Relaxed structures from a DFT study of P on Ga's site at the As core of the 30° Shockley partial in GaAs (F-43m)

They can include metastable forms and reference structures, such as a clean host or a free molecule. Learned potentials proposed many of the starting structures, and made any amorphous part.

The defect in the dipole's cell (As288Ga287P), relaxed in r2SCAN:
576
Lattice="21.4436 -19.6645 0.9696 20.3312 19.6645 -0.8532 0 0 16.0337" pbc="T T T"
As 12.494 9.404 -0.35
Ga 12.504 6.934 -0.287
Ga 28.722 10.231 -0.289
As 17.204 6.134 -0.173
As 24.155 6.123 -0.151
Ga 26.459 6.94 -0.207
As 19.494 9.398 -0.162
As 26.427 9.393 -0.212
Ga 14.831 10.215 -0.226
Ga 21.81 10.214 -0.159
As 14.854 12.674 -0.205
Ga 24.119 13.491 -0.153
As 21.92 2.849 -0.065
Ga 17.274 3.683 -0.104
Ga 24.223 3.67 -0.095
Ga 19.524 6.944 -0.146
As 21.81 12.67 -0.126
Ga 17.187 13.488 -0.133
As 17.249 15.943 -0.052
As 24.141 15.949 -0.083
Ga 19.579 16.778 -0.027
As 19.729 -0.417 0.076
Ga 15.219 0.414 0.069
Ga 22.03 0.397 0.052
As 17.563 -3.685 0.219
Ga 26.863 -2.865 0.239
As 12.973 -0.457 0.159
Ga 12.989 -2.915 0.297
As 29.292 -6.96 0.408
As 31.639 -3.597 0.396
Ga 10.727 -6.291 0.468
Ga 31.619 -6.081 0.5
As 10.753 -3.879 0.477
As 8.391 -6.998 0.597
Ga 6.098 -2.857 0.74
Ga 33.995 -2.813 0.858
As 6.145 -0.373 0.942
Ga 3.884 0.462 0.93
As 4.043 2.929 1.007
As 41.22 -0.424 1.085
Ga 38.929 0.409 1.148
As 34.157 -0.369 1.271
P 6.416 3.597 1.302
As 6.612 6.028 1.316
Ga 34.481 3.747 1.497
As 34.52 6.19 1.528
Ga 9.005 6.843 1.596
Ga 11.316 10.226 1.63
As 32.184 2.994 1.669
As 13.705 6.132 1.742
Ga 29.906 7 1.667
As 29.889 9.44 1.691
As 9.595 -0.61 1.786
As 11.476 2.816 1.768
Ga 13.779 3.677 1.831
Ga 27.68 3.678 1.848
As 27.622 6.136 1.788
Ga 16.03 6.95 1.817
As 16.008 9.406 1.791
As 22.965 9.393 1.841
Ga 18.333 10.218 1.84
Ga 25.273 10.209 1.801
As 25.265 12.662 1.832
As 18.444 2.858 1.924
As 25.385 2.853 1.912
Ga 20.755 3.672 1.927
As 20.686 6.125 1.866
Ga 22.997 6.939 1.853
As 18.344 12.674 1.873
Ga 20.664 13.495 1.889
Ga 23.029 16.792 1.947
As 30.04 -0.415 1.954
Ga 25.523 0.399 2.011
As 20.714 15.951 1.969
As 16.282 -0.414 2.129
As 23.223 -0.424 2.053
Ga 11.783 0.398 2.1
Ga 18.58 0.409 2.08
As 18.713 -16.791 2.194
Ga 21.019 -15.957 2.152
As 21.091 -13.503 2.231
Ga 23.408 -12.683 2.236
As 21.044 -3.687 2.194
Ga 16.41 -2.866 2.225
Ga 23.357 -2.876 2.195
Ga 16.491 -12.669 2.3
As 16.497 -10.219 2.328
As 23.441 -10.229 2.276
Ga 18.806 -9.405 2.282
Ga 25.771 -9.432 2.329
As 18.787 -6.953 2.272
As 25.768 -6.973 2.306
Ga 21.099 -6.139 2.255
As 14.117 -3.702 2.315
As 28.051 -3.69 2.287
Ga 30.371 -2.829 2.321
Ga 14.155 -6.156 2.353
Ga 28.092 -6.147 2.381
Ga 9.56 -2.999 2.416
Ga 32.166 0.653 2.372
As 30.432 -10.319 2.498
Ga 11.873 -9.434 2.461
As 11.859 -6.99 2.493
As 32.785 -6.956 2.539
Ga 7.234 -6.189 2.615
As 7.254 -3.743 2.674
Ga 35.129 -6.16 2.758
As 35.185 -3.7 2.839
Ga 7.575 0.498 2.812
Ga 37.541 -2.894 2.931
As 2.838 -0.404 2.957
Ga 0.548 0.42 3.02
As 37.784 -0.439 3.135
Ga 35.502 0.364 3.235
As 8.047 2.875 3.303
As 35.607 2.854 3.451
As 10.206 6.02 3.639
Ga 33.373 6.993 3.553
Ga 31.079 3.848 3.684
As 31.046 6.263 3.675
Ga 12.507 6.931 3.72
As 12.503 9.403 3.66
Ga 28.735 10.231 3.716
As 28.839 2.859 3.84
Ga 10.331 3.514 3.802
As 17.202 6.129 3.838
Ga 26.466 6.951 3.797
As 19.497 9.398 3.846
As 26.432 9.404 3.795
Ga 14.833 10.223 3.782
Ga 21.813 10.216 3.85
As 14.849 12.684 3.807
As 14.955 2.859 3.884
As 21.923 2.853 3.941
Ga 17.275 3.674 3.914
Ga 24.223 3.671 3.91
As 24.162 6.126 3.855
Ga 19.522 6.943 3.864
As 21.822 12.674 3.881
Ga 17.182 13.491 3.879
Ga 24.134 13.5 3.852
As 24.189 15.961 3.919
Ga 22.065 0.401 4.048
Ga 28.913 0.376 3.979
As 17.234 15.946 3.967
Ga 19.562 16.778 3.986
As 22.186 -16.784 4.137
Ga 24.518 -15.956 4.124
As 19.77 -0.417 4.074
As 26.628 -0.428 4.059
Ga 15.068 0.413 4.109
Ga 17.566 -15.964 4.217
As 24.569 -13.505 4.24
Ga 19.94 -12.683 4.248
As 17.578 -3.689 4.224
As 24.532 -3.7 4.222
Ga 19.88 -2.869 4.19
As 12.746 -0.437 4.222
As 17.631 -13.505 4.286
Ga 26.914 -12.75 4.325
As 26.959 -10.273 4.33
As 19.959 -10.227 4.282
Ga 15.345 -9.41 4.345
Ga 22.275 -9.412 4.279
As 15.325 -6.962 4.341
As 22.263 -6.958 4.267
Ga 24.586 -6.155 4.293
Ga 17.629 -6.141 4.279
Ga 12.945 -2.884 4.312
Ga 26.849 -2.873 4.254
As 13.045 -10.236 4.432
As 29.296 -6.952 4.409
As 31.656 -3.593 4.399
Ga 29.285 -9.428 4.464
Ga 10.671 -6.135 4.489
Ga 31.626 -6.078 4.503
As 10.64 -3.656 4.508
As 8.383 -6.984 4.604
Ga 6.18 -2.882 4.726
Ga 34.036 -2.85 4.85
As 6.431 -0.417 4.826
Ga 4.105 0.431 4.918
Ga 32.252 0.649 4.855
As 41.151 -0.421 5.114
As 4.31 2.887 5.126
Ga 38.862 0.414 5.188
Ga 6.701 3.654 5.219
As 34.375 -0.435 5.266
As 6.67 6.118 5.359
Ga 34.502 3.754 5.474
As 34.528 6.195 5.535
As 32.221 2.975 5.632
Ga 9.007 6.924 5.563
Ga 11.334 10.254 5.632
Ga 29.899 7.01 5.705
As 29.886 9.448 5.712
Ga 27.668 3.683 5.825
As 13.703 6.12 5.757
As 27.615 6.14 5.796
Ga 16.028 6.946 5.827
As 16.008 9.402 5.797
As 22.964 9.391 5.85
Ga 18.333 10.214 5.847
Ga 25.272 10.204 5.811
As 25.259 12.655 5.845
As 30.243 -0.356 5.947
As 11.527 2.778 5.855
As 18.453 2.859 5.937
As 25.375 2.853 5.921
Ga 13.818 3.663 5.894
Ga 20.761 3.672 5.937
As 20.689 6.125 5.875
Ga 23 6.938 5.859
As 18.348 12.67 5.876
Ga 20.667 13.493 5.892
Ga 23.039 16.791 5.939
Ga 25.484 0.399 6.049
As 20.723 15.949 5.965
As 16.312 -0.421 6.079
As 23.195 -0.427 6.08
Ga 18.603 0.41 6.054
As 18.714 -16.787 6.2
Ga 21.032 -15.957 6.157
As 21.096 -13.502 6.241
As 21.04 -3.688 6.208
Ga 16.414 -2.872 6.22
Ga 23.352 -2.878 6.206
Ga 16.496 -12.664 6.306
Ga 23.415 -12.68 6.25
As 16.498 -10.215 6.341
As 23.447 -10.226 6.282
Ga 18.806 -9.403 6.293
Ga 25.782 -9.435 6.326
As 18.784 -6.951 6.286
As 25.779 -6.97 6.305
Ga 14.16 -6.16 6.348
Ga 21.096 -6.14 6.266
As 14.122 -3.708 6.297
As 28.075 -3.669 6.289
Ga 30.4 -2.79 6.318
Ga 11.668 0.369 6.316
Ga 11.873 -9.439 6.437
As 11.863 -6.998 6.438
Ga 28.104 -6.133 6.384
As 30.459 -10.265 6.496
As 32.792 -6.936 6.549
Ga 7.229 -6.202 6.635
Ga 9.53 -2.997 6.634
As 7.23 -3.761 6.721
Ga 35.131 -6.148 6.777
As 35.174 -3.689 6.875
As 2.878 -0.406 6.893
Ga 37.524 -2.878 6.95
Ga 0.586 0.425 6.972
Ga 7.363 0.444 6.96
As 37.702 -0.418 7.188
As 9.531 -0.605 7.267
Ga 35.406 0.443 7.324
As 7.784 2.856 7.307
As 35.593 2.901 7.467
As 10.167 6.079 7.621
Ga 33.364 6.998 7.558
Ga 10.173 3.599 7.687
Ga 31.076 3.731 7.667
As 31.064 6.185 7.672
Ga 12.5 6.933 7.724
As 12.5 9.407 7.665
Ga 28.721 10.232 7.729
As 28.808 2.883 7.835
As 17.21 6.136 7.848
Ga 26.458 6.939 7.81
As 26.427 9.392 7.805
Ga 14.834 10.217 7.789
As 14.857 12.677 7.812
Ga 28.999 0.437 7.91
As 15.003 2.852 7.918
Ga 17.301 3.686 7.937
Ga 24.222 3.67 7.923
As 24.154 6.123 7.866
Ga 19.527 6.946 7.873
As 19.495 9.399 7.856
Ga 21.81 10.212 7.859
As 21.809 12.667 7.89
Ga 17.189 13.489 7.882
Ga 24.117 13.485 7.862
As 24.14 15.94 7.933
As 26.701 -0.416 8.034
As 21.919 2.85 7.957
As 17.252 15.945 7.963
Ga 19.582 16.78 7.986
As 22.21 -16.78 8.133
Ga 24.55 -15.955 8.11
As 19.73 -0.416 8.094
Ga 15.235 0.41 8.097
Ga 22.032 0.397 8.07
Ga 17.572 -15.959 8.225
As 24.593 -13.501 8.239
As 17.562 -3.684 8.237
As 24.544 -3.694 8.224
Ga 19.867 -2.866 8.2
As 12.991 -0.467 8.2
As 17.632 -13.501 8.295
Ga 19.942 -12.681 8.254
Ga 26.93 -12.704 8.315
As 19.965 -10.225 8.288
As 26.956 -10.24 8.35
Ga 22.281 -9.409 8.284
As 22.271 -6.955 8.272
Ga 24.594 -6.151 8.293
Ga 17.617 -6.137 8.29
Ga 12.996 -2.924 8.324
Ga 26.862 -2.865 8.254
As 13.023 -10.216 8.443
Ga 15.332 -9.408 8.354
As 15.31 -6.956 8.354
As 29.295 -6.943 8.42
As 31.641 -3.59 8.411
Ga 29.287 -9.417 8.469
Ga 10.729 -6.3 8.49
Ga 31.623 -6.071 8.514
As 10.76 -3.891 8.503
As 8.391 -6.998 8.615
Ga 6.103 -2.891 8.743
Ga 33.997 -2.809 8.873
As 6.146 -0.417 8.889
Ga 3.904 0.448 8.965
As 41.222 -0.42 9.094
Ga 38.931 0.412 9.159
As 4.221 2.891 9.171
As 34.155 -0.366 9.284
Ga 6.589 3.682 9.292
As 6.64 6.141 9.376
Ga 34.473 3.749 9.504
As 34.518 6.191 9.541
Ga 8.986 6.927 9.582
Ga 11.331 10.252 9.64
As 32.177 2.995 9.681
Ga 29.905 7.001 9.685
As 29.888 9.442 9.71
As 9.585 -0.615 9.795
As 11.434 2.81 9.762
As 13.696 6.13 9.757
As 27.621 6.136 9.805
Ga 16.025 6.947 9.834
As 16.004 9.403 9.808
Ga 25.273 10.207 9.819
As 25.264 12.659 9.848
As 25.386 2.853 9.93
Ga 13.753 3.675 9.855
Ga 27.68 3.678 9.865
As 20.688 6.124 9.886
Ga 22.998 6.939 9.872
As 22.965 9.392 9.859
Ga 18.33 10.215 9.857
As 18.341 12.671 9.89
Ga 20.66 13.489 9.905
As 30.04 -0.412 9.97
Ga 25.524 0.399 10.028
As 18.452 2.857 9.962
Ga 20.761 3.672 9.955
As 20.708 15.945 9.984
Ga 23.023 16.778 9.964
Ga 21.039 -15.956 10.149
As 23.225 -0.426 10.07
Ga 11.771 0.394 10.121
Ga 18.587 0.407 10.103
As 18.725 -16.788 10.199
As 21.1 -13.501 10.243
Ga 23.42 -12.683 10.245
As 21.045 -3.686 10.21
Ga 16.413 -2.869 10.247
Ga 23.36 -2.878 10.21
As 16.289 -0.416 10.157
Ga 16.488 -12.666 10.312
As 16.497 -10.217 10.343
As 23.446 -10.227 10.288
Ga 18.805 -9.403 10.294
Ga 25.772 -9.416 10.337
As 18.788 -6.951 10.287
As 25.768 -6.961 10.319
Ga 21.1 -6.137 10.268
As 14.12 -3.705 10.343
As 28.052 -3.684 10.303
Ga 30.372 -2.825 10.337
Ga 14.155 -6.158 10.375
Ga 28.094 -6.14 10.395
Ga 9.557 -3.003 10.434
Ga 32.165 0.655 10.387
As 30.452 -10.262 10.506
Ga 11.873 -9.435 10.482
As 11.859 -6.992 10.517
As 32.793 -6.937 10.555
Ga 7.233 -6.189 10.636
As 7.249 -3.744 10.697
Ga 35.135 -6.151 10.774
Ga 7.493 0.42 10.783
As 35.188 -3.693 10.855
Ga 37.543 -2.891 10.944
As 2.826 -0.421 10.97
Ga 0.54 0.422 11.031
As 37.783 -0.438 11.145
Ga 35.5 0.365 11.247
As 7.787 2.831 11.316
As 35.595 2.855 11.455
As 10.165 6.069 11.626
Ga 33.374 6.991 11.569
Ga 10.165 3.584 11.684
Ga 31.079 3.848 11.7
As 31.046 6.264 11.691
Ga 12.495 6.93 11.732
As 12.495 9.403 11.674
Ga 28.735 10.234 11.736
Ga 26.467 6.952 11.816
As 26.433 9.404 11.813
Ga 14.828 10.219 11.799
As 14.845 12.682 11.824
As 14.918 2.855 11.908
As 28.84 2.859 11.857
Ga 17.252 3.672 11.938
Ga 24.23 3.671 11.93
As 17.194 6.126 11.855
As 24.164 6.126 11.873
Ga 19.517 6.939 11.882
As 19.492 9.395 11.864
Ga 21.81 10.213 11.867
As 21.817 12.67 11.898
Ga 17.178 13.488 11.896
Ga 24.131 13.492 11.869
As 24.179 15.952 11.938
Ga 28.914 0.377 11.997
As 21.931 2.85 11.963
As 17.229 15.943 11.983
Ga 19.556 16.773 11.999
Ga 24.489 -15.944 12.133
As 19.776 -0.42 12.094
As 26.63 -0.428 12.077
Ga 15.06 0.411 12.127
Ga 22.07 0.398 12.067
As 22.163 -16.78 12.152
Ga 17.549 -15.961 12.21
As 17.582 -3.692 12.244
As 24.534 -3.699 12.24
Ga 19.884 -2.871 12.208
As 12.733 -0.429 12.244
As 17.627 -13.503 12.295
As 24.572 -13.491 12.254
Ga 19.935 -12.678 12.253
Ga 26.904 -12.679 12.32
As 19.958 -10.223 12.293
Ga 22.273 -9.404 12.286
As 22.263 -6.953 12.281
Ga 24.587 -6.153 12.311
Ga 17.631 -6.143 12.296
Ga 12.938 -2.879 12.333
Ga 26.851 -2.873 12.273
As 26.947 -10.222 12.359
Ga 15.346 -9.412 12.362
As 15.328 -6.965 12.36
As 29.298 -6.939 12.428
As 31.658 -3.588 12.417
As 13.046 -10.238 12.451
Ga 29.284 -9.411 12.479
Ga 10.669 -6.131 12.509
Ga 31.629 -6.07 12.52
As 10.632 -3.649 12.53
As 8.381 -6.98 12.626
Ga 6.164 -2.885 12.751
Ga 34.038 -2.847 12.867
As 6.406 -0.415 12.861
Ga 4.072 0.418 12.933
Ga 32.254 0.649 12.871
As 41.141 -0.428 13.122
Ga 38.852 0.412 13.201
As 4.194 2.88 13.159
As 34.378 -0.433 13.281
Ga 6.527 3.7 13.278
As 6.638 6.147 13.355
Ga 34.504 3.752 13.489
As 32.223 2.975 13.648
As 34.529 6.193 13.551
Ga 8.986 6.927 13.583
Ga 11.328 10.251 13.65
Ga 29.901 7.009 13.723
As 29.888 9.447 13.729
As 11.334 2.792 13.818
Ga 27.673 3.683 13.844
As 13.678 6.111 13.769
As 27.618 6.14 13.814
Ga 16.013 6.934 13.843
As 15.998 9.393 13.814
Ga 25.271 10.204 13.829
As 18.449 2.856 13.948
As 25.381 2.853 13.94
Ga 13.699 3.648 13.88
As 20.688 6.124 13.89
Ga 22.999 6.938 13.876
As 22.964 9.391 13.867
Ga 18.326 10.208 13.865
As 18.342 12.664 13.894
As 25.258 12.656 13.864
Ga 20.662 13.488 13.909
As 30.245 -0.356 13.965
Ga 20.759 3.671 13.952
As 20.712 15.944 13.982
Ga 23.027 16.781 13.957
Ga 20.961 -15.95 14.138
As 16.309 -0.421 14.094
As 23.198 -0.428 14.099
Ga 18.6 0.407 14.07
Ga 25.487 0.398 14.068
As 18.665 -16.788 14.199
As 21.079 -13.497 14.248
Ga 23.392 -12.657 14.243
As 21.043 -3.689 14.227
Ga 16.414 -2.873 14.235
Ga 23.355 -2.879 14.225
Ga 16.497 -12.667 14.321
As 23.438 -10.209 14.294
Ga 18.807 -9.404 14.308
As 18.787 -6.953 14.303
As 25.776 -6.96 14.333
Ga 21.098 -6.141 14.283
As 14.121 -3.708 14.311
As 28.077 -3.669 14.31
Ga 30.401 -2.79 14.337
Ga 11.62 0.389 14.317
As 16.5 -10.218 14.357
Ga 25.773 -9.421 14.358
Ga 14.161 -6.16 14.364
Ga 28.105 -6.133 14.407
As 30.448 -10.264 14.514
Ga 11.874 -9.439 14.455
As 11.864 -6.997 14.455
As 32.788 -6.938 14.567
Ga 7.225 -6.195 14.657
As 7.216 -3.749 14.749
Ga 9.511 -2.977 14.651
Ga 35.128 -6.15 14.794
As 35.172 -3.691 14.892
As 2.86 -0.417 14.909
Ga 37.522 -2.879 14.968
Ga 0.563 0.413 14.984
Ga 7.304 0.459 15.021
As 37.701 -0.419 15.207
As 9.496 -0.576 15.297
Ga 35.405 0.441 15.343
As 7.661 2.924 15.37
As 35.588 2.9 15.487
As 10.164 6.082 15.636
Ga 33.368 6.996 15.576
Ga 31.083 3.73 15.687
As 31.067 6.183 15.69
Ga 10.129 3.619 15.783
Ga 29.001 0.437 15.929
As 14.963 2.853 15.894
As 28.813 2.883 15.855
Ga 24.356 -15.926 16.046
As 22.08 -16.789 16.119
As 26.702 -0.415 16.053
Ga 17.564 -15.96 16.246
As 24.538 -13.49 16.237
As 24.544 -3.693 16.246
Ga 19.868 -2.868 16.217
As 17.629 -13.502 16.313
Ga 19.937 -12.681 16.271
Ga 26.885 -12.736 16.31
As 19.962 -10.226 16.307
Ga 22.277 -9.408 16.304
As 22.269 -6.955 16.293
Ga 17.618 -6.139 16.306
Ga 24.593 -6.148 16.319
As 26.945 -10.265 16.377
Ga 15.335 -9.41 16.371
As 15.311 -6.958 16.37
As 13.025 -10.218 16.459
Ga 29.279 -9.439 16.498
